RPBE//r2SCAN+rVV10 run on amorphous HfF4, reaction Hf(CH3)3* + F* + CH4(g) → Hf(CH3)4* + HF(g) at a top Hf atom (originally bonded to 6 F), 1.39 nm² cell (remark: not checked against measurements; one site of one small amorphous model) finished: ΔE of ligand uptake = 3.15 eV
HSE06-D3(BJ)//r2SCAN+rVV10 run on amorphous Al2O3 with 7.2 F per nm², reaction Al* + F* + CH4(g) → Al(CH3)* + HF(g) at a top Al atom (originally bonded to 2 O and 2 F), 1.11 nm² cell (remark: not checked against measurements; one patch of a glass that a learned potential made; the surface is metastable, as it has a lower form) finished: ΔE of ligand uptake = 1.74 eV